Q: What does PBEsol give for AuPtCa₂ (Fm-3m, no. 225)?
A: The density of states within about 0.4 eV of the Fermi energy is 0.451 states/eV per atom.

Q: What does HSE06 give for the point defect Ni_Co in CoIr₂Mo (Cmcm, no. 63) (1 out of 8)?
A: The density of states within about 0.4 eV of the Fermi energy is 0.614 states/eV per atom.

Task: estimate the HSE06 result for the neutral point defect Cu_Ag (4-fold site) in Al₄CuAg₃La₂ (P-4m2, no. 115) (periodic cell with 40 atoms).
Answer: density of states within about 0.4 eV of the Fermi energy 0.514 states/eV per atom

Task: estimate the HSE06 result for the point defect Ga_Ge (site 1 of 3) in Fe₆MnGe₆ (P6/mmm, no. 191) (16.7% Ga doping).
Answer: density of states within about 0.4 eV of the Fermi energy 0.364 states/eV per atom, spin polarisation of the electronic states near the Fermi level -12.32 %, total magnetization of the cell 19.51 Bohr magnetons and largest atomic spin magnetic moment 4.266 Bohr magnetons

Q: What does r2SCAN+rVV10 give for the point defect Li_Al in MoSi2-type AlAu₂ (1 out of 9)?
A: The density of states within about 0.4 eV of the Fermi energy is 0.225 states/eV per atom.

Q: What does PBEsol give for the neutral point defect V_Ta (site 1 of 3) in W₃Ta₃C₂N₄ (P3m1, no. 156) (periodic cell with 48 atoms)?
A: The density of states within about 0.4 eV of the Fermi energy is 0.223 states/eV per atom.

Task: estimate the r2SCAN result for Mo₁₃Ti₃ (Amm2, no. 38).
Answer: density of states within about 0.4 eV of the Fermi energy 0.608 states/eV per atom

Q: What does vdW-DF3-opt1 give for Zn₂AuCaGe (I4mm, no. 107)?
A: The density of states within about 0.4 eV of the Fermi energy is 0.335 states/eV per atom.

Task: estimate the HSE06 result for MoTi₃Si₄ (Pmmm, no. 47).
Answer: density of states within about 0.4 eV of the Fermi energy 0.419 states/eV per atom

Q: What does r2SCAN give for the neutral point defect V_Zn (5-fold site) in AlZn₃Pd₄Sr₂ (P-4m2, no. 115) (periodic cell with 30 atoms)?
A: The density of states within about 0.4 eV of the Fermi energy is 0.361 states/eV per atom.

Task: estimate the HSE06 result for the point defect O_N (next to 4 Nb and 2 Zr) in NbZrCN (Pmm2, no. 25) (1 out of 8).
Answer: density of states within about 0.4 eV of the Fermi energy 0.223 states/eV per atom

Task: estimate the vdW-DF3-opt2 result for CoLa₆Te₂ (P31m, no. 157).
Answer: density of states within about 0.4 eV of the Fermi energy 0.984 states/eV per atom

Q: What does PBEsol give for the neutral point defect V_Pd (next to 4 Cu, 4 Pd and 4 Sn) in Sn₂Cu₃Pd₄ (C2/m, no. 12) (periodic cell with 36 atoms)?
A: The density of states within about 0.4 eV of the Fermi energy is 0.350 states/eV per atom.

Q: What does PBEsol give for Al₈Ga₂V (P-1, no. 2)?
A: The density of states within about 0.4 eV of the Fermi energy is 0.435 states/eV per atom, the Voigt–Reuss–Hill shear modulus is 43.81 GPa, the Young's modulus E in the Hill approximation is 113.0 GPa, the νH is 0.290, the speed of sound (longitudinal, polycrystalline) is 6.163 km/s and the transverse wave speed cT in a polycrystalline solid is 3.354 km/s.

Task: estimate the r2SCAN result for the neutral point defect V_N in Zr₈C₄N₃O (R-3m, no. 166) (periodic cell with 32 atoms).
Answer: density of states within about 0.4 eV of the Fermi energy 0.261 states/eV per atom

Q: What does HSEsol give for Pt2Ag (P3)?
A: The density of states within about 0.4 eV of the Fermi energy is 0.539 states/eV per atom.

Task: estimate the OFR2 result for Cd4SnSe5 (C2/m).
Answer: density of states within about 0.4 eV of the Fermi energy 0.111 states/eV per atom

Q: What does HSE06 give for the neutral point defect V_Ti (site 3 of 3) in Ti₅HfN₄ (P-1, no. 2) (periodic cell with 30 atoms)?
A: The density of states within about 0.4 eV of the Fermi energy is 0.367 states/eV per atom.

Q: What does r2SCAN+SOC give for the neutral point defect V_Au in Au₂NiSb₆ (P-31m, no. 162) (periodic cell with 27 atoms)?
A: The density of states within about 0.4 eV of the Fermi energy is 0.428 states/eV per atom.

Task: estimate the rMS-RPBEl result for A15 PtMo₃ (Pm-3n, no. 223).
Answer: density of states within about 0.4 eV of the Fermi energy 1.005 states/eV per atom

Q: What does r2SCAN give for the point defect Cd_Na in bcc sodium (1 out of 32)?
A: The density of states within about 0.4 eV of the Fermi energy is 0.469 states/eV per atom.

Task: estimate the OFR2 result for V₃TaTi₄C₄ (R3m, no. 160).
Answer: density of states within about 0.4 eV of the Fermi energy 0.796 states/eV per atom

Q: What does optB88-vdW give for InZrN₂ (P4/nmm, no. 129)?
A: The density of states within about 0.4 eV of the Fermi energy is 0.189 states/eV per atom.

Task: estimate the r2SCAN result for Zr4AlIn (Amm2).
Answer: density of states within about 0.4 eV of the Fermi energy 0.883 states/eV per atom, Voigt–Reuss–Hill shear modulus 53.75 GPa, Young's modulus E in the Hill approximation 137.9 GPa, energy relative to the composition-weighted average of Zr₂In and Zr₂Al in their P63/mmc forms 9.570 meV atom⁻¹, νH 0.283 and speed of sound (longitudinal, polycrystalline) 5.216 km/s